tetragonal Li$_{2}$SnGeSe$_{4}$ (I$\bar{4}$2m)
functional: DFT-PBEsol
remark: without LO-TO splitting
ω$_{max}$(Γ): 381 1/cm

tetragonal tin selenide Sn$_{5}$Se$_{4}$ (I4/m)
functional: SevenNet-0 (machine-learned potential)
remark: without LO-TO splitting
ω$_{max}$(Γ): 173 1/cm

monoclinic InAl$_{3}$BAs$_{5}$ (Cm)
functional: MACE-MPA-0 (machine-learned potential)
remark: without LO-TO splitting
ω$_{max}$(Γ): 436 1/cm

hexagonal La-Ga compound LaGa$_{2}$ (P6/mmm), -2.4% biaxial strain in the (11-20) plane
functional: PET-MAD-S 1.6 (machine-learned potential)
remark: without LO-TO splitting
ω$_{max}$(Γ): 236 1/cm